DFT results

DD-PBE0 on HSE06 geometries predicts that Ca on Al's site next to Zn on Al's site in wurtzite AlN in P63mc (charge +1, spin 3/2, about Cs symmetry, nucleus: N with 2 Al at 1.86 Å, 1 Zn at 2.07 Å and 1 Ca at 2.19 Å, 3.74 Å from the atom with the most spin) (remark: a state with opposed spins is lower; the ground state is unsure) has an a_iso(¹⁴N) of 6.30 MHz, a ¹⁴N dipolar HFCC A_dip (A∥ = A_iso + 2A_dip) of 10.6 MHz, a ¹⁴N NQCC of 5.52 MHz and an integrated spin magnetization in the atom's Voronoi volume of 0.694 electrons.